Calculated properties

Calculations on Ir2RuNb (#123) with SCAN yield a density of states within about 0.2 eV of the Fermi level of 0.615 states/eV per atom and a mean Fermi velocity of 5.377 10⁵ m/s.
Calculations on NbLaGe (#129) with r2SCAN yield a density of states within about 0.2 eV of the Fermi level of 0.727 states/eV per atom, a Drude plasma energy (mean over directions) of 2.759 eV, a Drude plasma energy (in the basal plane) of 3.045 eV, a Drude plasma energy (along c) of 2.071 eV, a resistivity times mean free path, ρλ (mean over directions) of 21.69 10⁻¹⁶ Ω m² and a resistivity times mean free path, ρλ (in the basal plane) of 18.30 10⁻¹⁶ Ω m².
With r2SCAN, we obtain for Al2Rh3Fe (#123) (+3% uniaxial strain along [100]) a density of states within about 0.2 eV of the Fermi level of 0.395 states/eV per atom, a spin polarisation near the Fermi level of -41.78 %, a largest spin moment on one atom of 3.459 μB, an energy relative to the unstrained cell of 6.891 meV/atom and a uniaxial stress, positive in tension of 4.475 GPa.
Calculations on GaS (#194) with LDA yield a density of states within about 0.2 eV of the Fermi level of 0.280 states/eV per atom and a mean Fermi velocity of 8.356 10⁵ m/s.
Calculations on MnPd5 (P-62m) (+6.75% shear strain between [1-100] and [11-20]) with LDA (VWN) (remark: not the ground state) yield a density of states within about 0.2 eV of the Fermi level of 1.261 states/eV per atom, a spin polarisation near the Fermi level of 23.74 % and a largest spin moment on one atom of 3.760 μB.
Calculations on Nb3Mo2TiC3 (#146) with LDA yield a density of states within about 0.2 eV of the Fermi level of 0.472 states/eV per atom.
With r2SCAN-L, we obtain for SnPt2Rh (#123) (-1.2% uniaxial strain along [110]) a density of states within about 0.2 eV of the Fermi level of 0.703 states/eV per atom and a mean Fermi velocity of 2.900 10⁵ m/s.
Calculations on TaW3 (#123) (on the lattice of W3Mo) with LDA yield a density of states within about 0.2 eV of the Fermi level of 0.363 states/eV per atom and a mean Fermi velocity of 8.313 10⁵ m/s.
With HISS, we obtain for InSnCu4 (F-43m) (on the lattice of InNbCu4) a density of states within about 0.2 eV of the Fermi level of 0.185 states/eV per atom.
With PBEsol, we obtain for RhMoZr2 (#123) (on the lattice of Zr2MoAg) a density of states within about 0.2 eV of the Fermi level of 0.891 states/eV per atom, a mean Fermi velocity of 3.162 10⁵ m/s, a Drude plasma energy (mean over directions) of 4.316 eV, a Drude plasma energy (in the basal plane) of 4.378 eV, a Drude plasma energy (along c) of 4.188 eV and a resistivity times mean free path, ρλ (mean over directions) of 11.27 10⁻¹⁶ Ω m².
Calculations on CdCuLu (#194) with HSE06 yield a density of states within about 0.2 eV of the Fermi level of 0.495 states/eV per atom, a shear modulus (Hill average) of 20.20 GPa, a Young's modulus (Hill average) of 55.16 GPa, a Poisson's ratio (Hill average) of 0.365, a longitudinal speed of sound in a polycrystal of 3.175 km/s and a transverse speed of sound in a polycrystal of 1.462 km/s.
With LDA, we obtain for LaCa2Se3 (#71) a density of states within about 0.2 eV of the Fermi level of 0.363 states/eV per atom.
Calculations on HfCo2Si2 (#139) (-1% biaxial strain in the (110) plane) with PBEsol yield a density of states within about 0.2 eV of the Fermi level of 0.512 states/eV per atom, an energy relative to the unstrained cell of 3.646 meV/atom and a mean in-plane stress, positive in tension of -4.493 GPa.
Calculations on HfCuAl5 (P4/mmm) with HISS yield a density of states within about 0.2 eV of the Fermi level of 0.391 states/eV per atom.
Calculations on AlLiIrZr (#216) with LDA yield a density of states within about 0.2 eV of the Fermi level of 0.910 states/eV per atom and a mean Fermi velocity of 2.578 10⁵ m/s.
Calculations on NbW3 (Immm) (at 8 GPa) with HSE06 yield a density of states within about 0.2 eV of the Fermi level of 0.297 states/eV per atom and a mean Fermi velocity of 9.316 10⁵ m/s.
Calculations on Sn3CuSr2 (#8) with r2SCAN yield a density of states within about 0.2 eV of the Fermi level of 0.426 states/eV per atom, a Drude plasma energy (mean over directions) of 2.808 eV and a resistivity times mean free path, ρλ (mean over directions) of 28.94 10⁻¹⁶ Ω m².
With PBEsol, we obtain for Hf4InAl (P-6m2) a density of states within about 0.2 eV of the Fermi level of 0.982 states/eV per atom, a shear modulus (Hill average) of 55.81 GPa, a Young's modulus (Hill average) of 144.6 GPa, an elastic constant C11 of 198.7 GPa, an elastic constant C12 of 112.2 GPa and an elastic constant C13 of 54.16 GPa.
With LDA, we obtain for Zr2Si (I4/mcm) (on the lattice of Zr2Ge) a density of states within about 0.2 eV of the Fermi level of 0.558 states/eV per atom.
With vdW-DF-cx, we obtain for Ir3Zn (Pmmm) a density of states within about 0.2 eV of the Fermi level of 0.852 states/eV per atom and a mean Fermi velocity of 3.748 10⁵ m/s.
With r2SCAN, we obtain for Ca3Cu2 (Immm) a density of states within about 0.2 eV of the Fermi level of 0.705 states/eV per atom, a Drude plasma energy (mean over directions) of 4.435 eV and a resistivity times mean free path, ρλ (mean over directions) of 14.80 10⁻¹⁶ Ω m².
Calculations on Al5N2As3 (#8) with WC yield a density of states within about 0.2 eV of the Fermi level of 0.045 states/eV per atom.
With HSE06, we obtain for Ga2AgAu2Sc (#164) a density of states within about 0.2 eV of the Fermi level of 0.398 states/eV per atom.
Calculations on Pt2YLaB2N2 (#99) with HSE06 yield a density of states within about 0.2 eV of the Fermi level of 0.206 states/eV per atom.
With PBEsol, we obtain for beta-Pt2Si a density of states within about 0.2 eV of the Fermi level of 0.203 states/eV per atom.
With r2SCAN, we obtain for Ni2PdZn3 (P4/mmm) (on the lattice of Rh2PdZn3) a density of states within about 0.2 eV of the Fermi level of 0.526 states/eV per atom, a Drude plasma energy (mean over directions) of 5.597 eV, a Drude plasma energy (in the basal plane) of 5.786 eV, a Drude plasma energy (along c) of 5.200 eV, a resistivity times mean free path, ρλ (mean over directions) of 9.155 10⁻¹⁶ Ω m² and a resistivity times mean free path, ρλ (in the basal plane) of 8.747 10⁻¹⁶ Ω m².
With HSE06, we obtain for InGaAsBi (#115) a density of states within about 0.2 eV of the Fermi level of 0.021 states/eV per atom, a shear modulus (Hill average) of 26.65 GPa, a Young's modulus (Hill average) of 67.69 GPa, an elastic constant C11 of 90.00 GPa, an elastic constant C12 of 19.92 GPa and an elastic constant C13 of 36.26 GPa.
Calculations on CaAgCu4 (F-43m) with vdW-DF2 yield a density of states within about 0.2 eV of the Fermi level of 0.466 states/eV per atom.
With AM05, we obtain for hexagonal Pd2Ge (+2% biaxial strain in the (0001) plane) a density of states within about 0.2 eV of the Fermi level of 0.247 states/eV per atom.
Calculations on AgRuLu2C (#123) (on the lattice of La2RuAgC) with PBEsol+SOC yield a density of states within about 0.2 eV of the Fermi level of 0.531 states/eV per atom.
Calculations on Al3InN2As2 (#156) with HSE06 yield a density of states within about 0.2 eV of the Fermi level of 0.050 states/eV per atom.
With r2SCAN, we obtain for CrB-type YSi (#63) a density of states within about 0.2 eV of the Fermi level of 0.479 states/eV per atom, a mean Fermi velocity of 4.640 10⁵ m/s, a Drude plasma energy (mean over directions) of 3.793 eV and a resistivity times mean free path, ρλ (mean over directions) of 17.67 10⁻¹⁶ Ω m².